First-principles data

## intermediate in the aqueous cleavage of the Si-F bond of Si(SiH3)3-F (a cluster model of silicon after a halogen's etch) by acid hydrolysis with H3O⁺, 4 further explicit waters, etchant at 1 mol/L, associative path; at this point: adduct
ωB97M-V/SMD//B3LYP-D4 results
Si-F Wiberg bond order (bond to the leaving group): 0.46
intrinsic atomic orbital charge on the central Si: 0.48 e
intrinsic atomic orbital charge on the leaving F: -0.59 e
Si-O Wiberg bond order (new bond): 0.17